Crystal & Symmetry & Case & Functional & Remark & Ionization energy [eV] \\
\hline
ZnHgTe$_{2}$(11$\bar{2}$0) surface & R3m, rhombohedral & 9.1 Å thick & revPBE & - & 5.07 \\
ZrHfSeS$_{5}$ & Pm, monoclinic & nanosheet, 2 layers thick & r2SCAN+rVV10 & doubtful & 5.92 \\
As$_{2}$Sb$_{2}$Br$_{5}$ClI$_{6}$ & - & nanosheet & WC & doubtful & 6.47 \\
wolframite-type ScNbO4 & P2/c & (001) surface, 7.6 Å film & PBEsol & - & 6.53 \\
BiSbSe$_{2}$Te & R3m, rhombohedral & nanosheet, 3 layers thick & LDA & - & 5.48 \\
PtZrSn$_{2}$Te$_{2}$S$_{2}$Se$_{4}$ & - & nanosheet & PBEsol & doubtful & 5.15 \\
MoW$_{2}$S$_{3}$Se$_{3}$ & Cm, monoclinic & nanosheet, 2 layers thick & PBEsol & doubtful & 5.32 \\
PtSeTe(11$\bar{2}$0) surface & P3m1, trigonal & 3.9 Å thick & PBEsol & - & 4.21 \\